Within GGA-PBEsol, the point defect Ir_Pd in Mg2O8Pd3 in No. 186 (1 out of 6) is found to have a theoretical widest gap in the density of states around EF of 0.208 eV and a theoretical energy gap between occupied and unoccupied states of 0.208 eV.
Within GGA-PBE, N substituting for C (site 5 of 5) in SnSi4C5 in R3m (1 in 15) is found to have a unit cell dimension a of 3.190 angstrom, a c of 39.31 angstrom, a mean dopant-site bond length (CN = 4) of 1.956 angstrom and a lattice volume change on a per-atom basis of -0.488 %.
Al2NiTa in No. 119 was studied in GGA-PBE, where its heat of formation equals -0.22 eV atom⁻¹.
Within GGA-PBEsol, a 2D form of GaInS2 in No. 160 (3 layers thick) is found to have a theoretical minimum direct band gap of 1.128 eV.
the Cl6SnTl2(111) surface in No. 225 (11.9 Å thick film) was studied in LDA, where its ionisation energy equals 7.37 eV.
Within PBE+D3(BJ)-ATM, a 2D form of In2SSe in No. 164 (3 layers thick) (remark: doubtful) is found to have an ionisation energy of 5.86 eV.
Within HSE, CdPbSSe in No. 160 is found to have a theoretical minimum direct band gap of 2.003 eV.
Within GGA-PBEsol, the B4Fe2Mo(001) surface in No. 71 (12.5 Å thick film) is found to have a magnetization M of 0.32 μB/atom.
Within PW91, the point defect Se_S^{×} in a sheet of B6C3S2Se (36 atoms per supercell) (remark: doubtful) is found to have an ionisation energy of 4.67 eV.
Within SCAN, a sheet of NbSe2 in P63/mmc (4 layers) is found to have a density of electronic states g(E) within roughly 0.2 eV on either side of the Fermi level of 0.831 states/eV per atom.
The point defect Ga_Ag^{×} in AgGaO2 in No. 156 (36 atoms per supercell) was studied in r²SCAN, where its density of electronic states g(E) within roughly 0.4 eV on either side of the Fermi level equals 0.076 states/eV per atom.
Within PBEsol+D3, the vacancy-ordered double perovskite Cl6Cs2Te(111) surface (6.0 Å thick film) is found to have an ionisation energy of 6.23 eV.
AlGa3Sb4 in No. 215 was studied in PET-OMat-S (machine-learned potential), where its volume equals 30.1 Å^3/atom.
Within LDA, a thin (110)-oriented layer of NiPt (film thickness ~8 Å, {100}-oriented with respect to the parent cubic axes) is found to have a theoretical bandgap of 0.00 eV.
A neutral Cu vacancy in Zr2CuSe4 in I41/amd (28-atom cell, from the pure elements) was studied in GGA-PBE (remark: doubtful: it includes the strain energy of another functional's geometry), where its defect formation energy equals -1.02 eV.
Within r²SCAN, Ac4O4Br3Cl in I4mm is found to have a static dielectric constant κ of 13.3.
The point defect Va_Zr^{×} (site 1 of 2) in C5TiZr4 in No. 12 (30 atoms per supercell) was studied in vdW-DF-C09, where its density of electronic states g(E) within roughly 0.4 eV on either side of the Fermi level equals 0.297 states/eV per atom.
HfO12PbSi2Zr2 in No. 5 was studied in GGA-PBEsol, where its effective mass of electrons equals 2.74 m_e.
Within r²SCAN, a neutral Ta-on-Co antisite in Ta4Co2N in Fd-3m (28-atom cell, from the pure elements) (remark: doubtful: it includes the strain energy of another functional's geometry) is found to have a defect formation energy of 1.78 eV.
Within LDA, the GaHf(11-20) surface in No. 187 (9.4 Å thick film) (remark: doubtful: it includes the strain energy of another functional's geometry) is found to have a surface energy of 1.51 J/m2.
Within r²SCAN+rVV10, the α-quartz GeO2(0001) surface in No. 152 (5.8 Å thick film) (remark: doubtful: it includes the strain energy of another functional's geometry) is found to have a surface energy of 1.96 J/m2.
Within PET-OMAD-S (machine-learned potential), Y2CH2 in No. 164 is found to have a heat of formation of -0.60 eV atom⁻¹.
B20 NiSi in P213 was studied in GGA-PBE (remark: doubtful: it includes the strain energy of another functional's geometry), where its heat of formation equals -0.40 eV atom⁻¹. Experiment gives NiSi (Pnma) a formation enthalpy of -0.444 eV/atom (298 K).
Within GGA-PBE, LaPd2Sb2 in No. 129 is found to have a density of electronic states g(E) within roughly 0.2 eV on either side of the Fermi level of 0.391 states/eV per atom.